{"formula": "Mg3Lu2ScN3O3", "sg": "C2/m", "xc": "GGA-PBEsol", "directionally averaged hole effective mass (harmonic mean) [m₀]": 0.246, "GH [GPa]": 132.7, "isotropic Young's modulus in the Voigt–Reuss–Hill (VRH) scheme [GPa]": 316.5, "frequency of the highest optical mode at Γ in the computed cell [cm⁻¹]": 623.0, "formation energy referenced to the P4/mmm phases of MgScNO and MgLuNO [meV per atom]": 7.082, "ν_VRH": 0.193}